Calculated properties

1. bixbyite indium oxide, (Zr_In + O_i) complex, charge 0, spin 1/2, on the In site with 6 O at a mean 2.19 Å, about C1 symmetry, nucleus: O with 1 Zr at 2.01 Å, 1 O at 2.09 Å and 1 In at 2.10 Å, part of the defect and with the most spin: PBEsol on HSE06 geometries (remark: this charge is never the stable one) isotropic ¹⁷O hyperfine coupling a -32.2 MHz, axial ¹⁷O hyperfine coupling b (A∥ = a + 2b) -78.0 MHz, quadrupole coupling eQVzz/h of ¹⁷O -7.64 MHz, net spin on the atom (in its Voronoi cell) 0.499 electrons
2. sinoite (disilicon dinitride oxide), (C_N + O_N) complex, charge +1, spin 1/2, about C1 symmetry, nucleus: O with 3 Si at 1.76 to 1.80 Å, part of the defect, 2.8 Å from the atom with the most spin: PBEsol on HSE06 geometries isotropic ¹⁷O hyperfine coupling a 1.56 MHz, axial ¹⁷O hyperfine coupling b (A∥ = a + 2b) 0.15 MHz, quadrupole coupling eQVzz/h of ¹⁷O 6.10 MHz, net spin on the atom (in its Voronoi cell) 0.000 electrons
3. rutile tin dioxide, point defect Mn_Sn, charge +1, spin 2, about C2v symmetry, nucleus: O with 1 Mn at 2.05 Å and 2 Sn at 2.25 Å, 2.05 Å from the atom with the most spin: PBEsol on HSE06 geometries isotropic ¹⁷O hyperfine coupling a -3.44 MHz, axial ¹⁷O hyperfine coupling b (A∥ = a + 2b) -15.1 MHz, quadrupole coupling eQVzz/h of ¹⁷O -0.78 MHz, net spin on the atom (in its Voronoi cell) 0.390 electrons
4. rutile germanium dioxide, (N_O + N_O) complex, charge 0, spin 1, about C2h symmetry, nucleus: O with 3 Ge at 1.88 to 1.91 Å, 2.68 Å from the atom with the most spin, mean of 4 alike: PBEsol on HSE06 geometries isotropic ¹⁷O hyperfine coupling a -2.57 MHz, axial ¹⁷O hyperfine coupling b (A∥ = a + 2b) -3.41 MHz, quadrupole coupling eQVzz/h of ¹⁷O 7.06 MHz, net spin on the atom (in its Voronoi cell) 0.047 electrons
5. ordered Hf0.5Zr0.5O2 (Pc, monoclinic), (Al_Zr + C_O) complex, polar orthorhombic phase, Hf and Zr in alternate (001) planes, charge 0, spin 1/2, on the O site with 1 Hf and 2 Zr at a mean 2.11 Å, about C1 symmetry, nucleus: O with 2 Hf at 2.03 to 2.14 Å and 1 Zr at 2.09 Å, 2.73 Å from the atom with the most spin: DD-PBE0 on HSE06 geometries isotropic ¹⁷O hyperfine coupling a -10.2 MHz, axial ¹⁷O hyperfine coupling b (A∥ = a + 2b) -4.15 MHz, quadrupole coupling eQVzz/h of ¹⁷O 1.42 MHz, net spin on the atom (in its Voronoi cell) 0.028 electrons
6. zinc oxide, (Cu_Zn + V_O) complex, charge 0, spin 1/2, about Cs symmetry, nucleus: O with 4 Zn at 1.97 to 2.01 Å, 3.12 Å from the atom with the most spin: PBEsol on HSE06 geometries (remark: this charge is never the stable one; not a gapped ground state in this method) isotropic ¹⁷O hyperfine coupling a -1.20 MHz, axial ¹⁷O hyperfine coupling b (A∥ = a + 2b) -1.35 MHz, net spin on the atom (in its Voronoi cell) 0.008 electrons
7. cubic yttrium oxide, (Ge_Y + Ge_Y) complex, charge +1, spin 1/2, on the Y site with 6 O at a mean 2.28 Å and the Y site with 6 O at a mean 2.28 Å, about C1 symmetry, nucleus: O with 1 Ge at 1.85 Å and 3 Y at 2.36 to 2.47 Å, 1.85 Å from the atom with the most spin: r²SCAN on HSE06 geometries (remark: this charge is never the stable one; in a test radical the isotropic part was over 25% off the all-electron value) isotropic ¹⁷O hyperfine coupling a -32.9 MHz, axial ¹⁷O hyperfine coupling b (A∥ = a + 2b) -9.77 MHz
8. monoclinic hafnium oxide (P2_1/c, monoclinic), (F_O + Sn_Hf) complex, charge 0, spin 1/2, on the O site with 3 Hf at a mean 2.08 Å, about C1 symmetry, nucleus: O with 3 Hf at 2.09 to 2.20 Å, 2.55 Å from the atom with the most spin: PBEsol on HSE06 geometries (remark: this charge is never the stable one) isotropic ¹⁷O hyperfine coupling a -44.0 MHz, axial ¹⁷O hyperfine coupling b (A∥ = a + 2b) -8.91 MHz, quadrupole coupling eQVzz/h of ¹⁷O 0.69 MHz, net spin on the atom (in its Voronoi cell) 0.071 electrons
9. alpha-quartz silica (P3_221, trigonal), (N_O + S_O) complex, charge 0, spin 1/2, about C1 symmetry, nucleus: O with 2 Si at 1.61 to 1.62 Å, 2.62 Å from the atom with the most spin: r²SCAN on HSE06 geometries (remark: in a test radical the isotropic part was over 25% off the all-electron value) isotropic ¹⁷O hyperfine coupling a -4.74 MHz, axial ¹⁷O hyperfine coupling b (A∥ = a + 2b) -7.71 MHz
10. IGZO (P2/m, monoclinic), (Li_Zn + Mg_Zn) complex, Ga and Zn ordered in rows, charge +1, spin 1, about Cs symmetry, nucleus: O with 1 Li at 1.92 Å and 3 In at 2.14 to 2.15 Å, 2.84 Å from the atom with the most spin: DD-PBE0 on HSE06 geometries isotropic ¹⁷O hyperfine coupling a -5.81 MHz, axial ¹⁷O hyperfine coupling b (A∥ = a + 2b) 3.11 MHz, quadrupole coupling eQVzz/h of ¹⁷O 2.48 MHz, net spin on the atom (in its Voronoi cell) 0.067 electrons
11. gallium nitride, (Mn_Ga + O_N) complex, charge +1, spin 2, about Cs symmetry, nucleus: O with 3 Ga at 1.99 to 2.00 Å and 1 Mn at 2.15 Å, part of the defect, 2.15 Å from the atom with the most spin: r²SCAN on HSE06 geometries (remark: in a test radical the isotropic part was over 25% off the all-electron value) isotropic ¹⁷O hyperfine coupling a -14.9 MHz, axial ¹⁷O hyperfine coupling b (A∥ = a + 2b) -1.99 MHz
12. alpha-alumina (R-3c, rhombohedral), point defect Ir_Al, charge +1, spin 1/2, about C3 symmetry, nucleus: O with 3 Al at 1.88 to 2.07 Å and 1 Ir at 1.99 Å, 1.99 Å from the atom with the most spin, mean of 3 alike: HSE06 hybrid DFT isotropic ¹⁷O hyperfine coupling a -2.79 MHz, axial ¹⁷O hyperfine coupling b (A∥ = a + 2b) -5.93 MHz, quadrupole coupling eQVzz/h of ¹⁷O -4.21 MHz, field-gradient asymmetry η 0.87, net spin on the atom (in its Voronoi cell) 0.031 electrons, net p spin on the atom (in its PAW sphere) 0.020 electrons
13. zircon-type hafnium silicate, point defect Mn_Hf, charge 0, spin 3/2, about C2v symmetry, nucleus: O with 1 Si at 1.64 Å, 1 Mn at 2.10 Å and 1 Hf at 2.27 Å, 2.1 Å from the atom with the most spin, mean of 2 alike: HSE06 hybrid DFT isotropic ¹⁷O hyperfine coupling a -4.66 MHz, axial ¹⁷O hyperfine coupling b (A∥ = a + 2b) 1.83 MHz, quadrupole coupling eQVzz/h of ¹⁷O -4.78 MHz, field-gradient asymmetry η 0.88, net spin on the atom (in its Voronoi cell) -0.001 electrons, net s spin on the atom (in its PAW sphere) 0.001 electrons
14. hexagonal La2O3 (P-3m1), Hf on La's site next to interstitial O, charge +2, spin 1/2, about C1 symmetry, nucleus: O with 1 O at 2.43 Å and 5 La at 2.65 to 2.77 Å, with the most spin: PBEsol on HSE06 geometries isotropic ¹⁷O hyperfine coupling a -37.3 MHz, axial ¹⁷O hyperfine coupling b (A∥ = a + 2b) -80.7 MHz, quadrupole coupling eQVzz/h of ¹⁷O -8.73 MHz, net spin on the atom (in its Voronoi cell) 0.555 electrons
15. baddeleyite (zirconia), (Ga_Zr + N_O) complex, charge +1, spin 1/2, on the O site with 3 Zr at a mean 2.09 Å, about C1 symmetry, nucleus: O with 3 Zr at 2.11 to 2.22 Å, 2.73 Å from the atom with the most spin: PBEsol on HSE06 geometries (remark: this charge is never the stable one) isotropic ¹⁷O hyperfine coupling a -4.79 MHz, axial ¹⁷O hyperfine coupling b (A∥ = a + 2b) -4.85 MHz, quadrupole coupling eQVzz/h of ¹⁷O -0.24 MHz, net spin on the atom (in its Voronoi cell) 0.029 electrons
16. beta-Ga2O3 (C2/m), Sn on Ga's site next to interstitial O, charge 0, spin 1/2, on the Ga site with 6 O at a mean 2.00 Å, about C1 symmetry, nucleus: O with 2 Ga at 2.01 to 2.22 Å, 2 O at 2.11 to 2.15 Å and 1 Sn at 2.20 Å, part of the defect and with the most spin: HSE06 hybrid DFT (remark: this charge is never the stable one) isotropic ¹⁷O hyperfine coupling a -35.2 MHz, axial ¹⁷O hyperfine coupling b (A∥ = a + 2b) -110 MHz, quadrupole coupling eQVzz/h of ¹⁷O -9.64 MHz, field-gradient asymmetry η 0.45, net spin on the atom (in its Voronoi cell) 0.654 electrons, net s spin on the atom (in its PAW sphere) 0.009 electrons